{"compound": "C32H22CuN8O4S4", "space_group": "P1", "system": "external pressure of 4 GPa", "method": "r²SCAN+D3(BJ)", "effective mass of electrons [mₑ]": 2.28}